DFT results

harmonic transition-state theory on rev-vdW-DF2 predicts that the AlCl2–Cl bond-breaking step AlCl3* → AlCl2* + Cl* on Al-terminated D023-ZrAl3(110) (remark: this method missed its lab check on barriers) has a log10 of the rate constant of the forward reaction in s⁻¹ at 200 °C of 11.3, a log10 of the rate constant of the forward reaction in s⁻¹ at 300 °C of 11.6, a log10 of the rate constant of the forward reaction in s⁻¹ at 400 °C of 11.8, a 300 °C reverse rate constant per site at unit coverages, log10(k/s⁻¹) of 11.0 and a log10 of the probability of reaction per surface impingement from the gas at 300 °C of 0.0.